Simulation summary

Q: What does PBEsol (partly with r2SCAN force constants) + T-matrix and Boltzmann transport give for B_Hf in monoclinic HfO₂ (space group P2₁/c) (charge -1, B relaxed off the site, like an interstitial beside a vacancy, no free-carrier scattering, averaged over directions) (remark: the same calculation in r2SCAN missed its lab check on dopants that give free carriers; the defect's scattering is probably a little low; the host's anharmonic force constants fit less well than usual)?
A: The threshold defect concentration (lowering the lattice thermal conductivity at 300 K by 10%) is 2.9e+19 cm⁻³ and the threshold defect concentration (lowering the lattice thermal conductivity at 300 K by 50%) is 4e+20 cm⁻³.

Task: estimate the transition-state theory on optB88-vdW//r2SCAN+rVV10 result for MoCl5 adsorbed on a full inhibitor layer of butanethiol (bound by BuSH → C4H9S* + H*; 0.7 per nm²) on a-SiO₂ in the dried state (surface concentration of free OH: 1.4/nm²) with Si sites that are strained and exposed (1.45 nm² cell) (remark: not checked against measurements; one patch of a glass that a learned potential made; the slab has a lower form; with estimated vibrations).
Answer: Arrhenius activation energy of molecular desorption (400 °C) 0.90 eV, log10 of the rate constant of molecular desorption in s⁻¹ (250 °C) 9.7, log10 of the rate constant of molecular desorption in s⁻¹ (400 °C) 11.7 and log10 of the rate constant of molecular desorption in s⁻¹ (550 °C) 12.9

Q: What does HSE06 (relaxed in HSE06) give for an interstitial O2 molecule in amorphous InGaZnO4 (at a site beside a void where it rests at charge 0 as a triplet O2 molecule, with O bonded to no metal, and O bonded to Zn at 2.46 Å) (remark: a learned potential made the glass; not checked against measurements, and a related check on crystals missed; one site in one model)?
A: The effective correlation energy U is 0.97 eV.

Q: What does r2SCAN+rVV10 give for a surface Si atom (bonded to 3 Si and 4 Ti, and to O of the adsorbate; level with the adsorbate-free surface's top heavy atom) beside intact adsorbed acetic acid on clean C54-TiSi₂(001) slab (coverage 0.64 per nm²) (remark: the thin slab distorts; the surface is metastable, as it has a lower form)?
A: The shortest bond length Si-Si is 2.51 Å, the longest bond length Si-Si is 2.61 Å, the shortest bond length Si-Ti is 2.58 Å, the longest bond length Si-Ti is 2.98 Å and the bond length Si-O (to the adsorbate) is 1.83 Å.

Task: estimate the PBE0-D3(BJ)//ωB97X-D3(BJ) result for the gas-phase electron-impact dissociative ionization e + TiF₄(PH₃) → TiF₄⁺ + PH₃ + 2e (remark: not checked against measurements).
Answer: thermochemical threshold energy at 0 K 14.53 eV

Task: estimate the a collision-limit estimate on PBE0-D3(BJ) result for the gas-phase reaction SbMe2(NHMe) → SbMe2 + NHMe (remark: not checked against measurements).
Answer: log10 of an upper bound on the high-pressure rate constant in s⁻¹ (200 °C) -7.1, log10 of an upper bound on the high-pressure rate constant in s⁻¹ (300 °C) -2.6 and log10 of an upper bound on the high-pressure rate constant in s⁻¹ (400 °C) 0.5

Task: estimate the r2SCAN+rVV10 result for layered hexagonal phase of GaN containing zinc at 6.25% and molybdenum at 2.08% of the cation sites, constrained to stay flat (stress-free, one quasi-random Ga44Zn3MoN48 cell).
Answer: mean Bader charge of Ga 1.70 e, mean Bader charge of Zn 1.14 e, mean Bader charge of Mo 2.28 e and mean Bader charge of N -1.68 e

Task: estimate the RPBE//r2SCAN+rVV10 result for the ligand transfer O* + NbF5 → O-NbF4* + F*, which hands F to a top Al atom (originally bonded to 3 O) on clean α-Al₂O₃(0001) surface (1.37 nm² cell) (remark: not checked against measurements; a higher saddle may lie on the way).
Answer: activation barrier (from the adsorbed state) -0.03 eV, transition-state energy (relative to the separated reactants) -2.53 eV, reverse barrier 0.31 eV and overall barrier (largest rise from any state to a later one) 0.00 eV

Task: estimate the r2SCAN-D4//ωB97X-D3(BJ) result for the reactant complex of the gas-phase ligand exchange Rh(C2H4)2(acac) + Al(CH3)3 → Rh(C2H4)2(CH3) + Al(acac)(CH3)2 (singlet; acac: acetylacetonate) (remark: not checked against measurements).
Answer: enthalpy at 298 K relative to the separated reactants -62.2 kJ/mol

Task: estimate the HSE06 result for aluminum–yttrium co-doped tetragonal HfO₂ (P42/nmc), on 6.25% and 6.25% of cation sites respectively, with 3.12% of O sites vacant as compensation (stress-free, one quasi-random Hf28Al2Y2O62 cell) (remark: not checked against measurements; the tetragonal cell is distorted, and is tetragonal only on average).
Answer: shortest edge of the pseudocubic cell 5.090 Å, middle edge of the pseudocubic cell 5.095 Å and longest edge of the pseudocubic cell 5.146 Å

Q: What does ωB97M-V//ωB97X-D3(BJ) give for the gas-phase ion-pair formation e⁻ + RuCp(allyl)(CO) → RuCp(CO)⁺ + allyl⁻ + e⁻ (remark: not checked against measurements)?
A: The thermochemical threshold energy at 0 K is 9.47 eV.

Q: What does LAK + Landauer transport give for fluorine interstitial impurity at the Σ75 asymmetric boundary in bcc molybdenum ((3 -4 0)/(2 -11 10), 52.2° misorientation) (site ranked 2 of 129 from the most stable by a learned potential, 0.67 solute atoms per nm²) (remark: the same calculation in r2SCAN missed its lab check on pure metals' clean boundaries)?
A: The specific resistance added to the clean boundary's is 0.040 fΩ m², the specific resistance is 1.04 fΩ m², the mean electron reflection probability (incident from the (3 -4 0) grain) is 54.5 %, the mean electron reflection probability (incident from the (2 -11 10) grain) is 53.8 % and the Landauer conductance per area is 0.5212 ×10¹⁵ S/m².